cubic VB (Fm3̄m), (110)-oriented surface, 10.6 Å thick
functional: DFT-LDA
electronic density of states near the Fermi level (within about 0.2 eV): 0.710 states/eV per atom

alpha′-Ag3In (Pm-3m), (111) surface, 9.8 Å film
functional: LDA (VWN)
electronic density of states near the Fermi level (within about 0.2 eV): 0.416 states/eV per atom

MnO, (001) film, about 11 Å thick, with Co for the outermost Mn
functional: GGA-PBEsol
electronic density of states near the Fermi level (within about 0.2 eV): 0.618 states/eV per atom
spin polarization around the Fermi energy: -17.93 %
largest on-site spin moment: 3.957 Bohr magnetons

CsCl-type FeCo, (110)-oriented surface, 5.9 Å thick
functional: GGA-PBE
electronic density of states near the Fermi level (within about 0.2 eV): 0.754 states/eV per atom
largest on-site spin moment: 2.813 Bohr magnetons

hexagonal Ru₃Re (P6₃/mmc)
functional: RPBE
electronic density of states near the Fermi level (within about 0.2 eV): 0.719 states/eV per atom

trigonal Zn₂SrSb₂ (P3̄m1)
functional: AM05
remark: doubtful
electronic density of states near the Fermi level (within about 0.2 eV): 0.028 states/eV per atom

NiCoSi₄, (100) surface slab, thickness ≈ 8 Å, indexed as {110} in the underlying cubic cell
functional: GGA-PBEsol
electronic density of states near the Fermi level (within about 0.2 eV): 0.408 states/eV per atom

orthorhombic MoTi₂Si₆ (C222), (001)-oriented surface, 19.4 Å thick
functional: r2SCAN meta-GGA
electronic density of states near the Fermi level (within about 0.2 eV): 0.485 states/eV per atom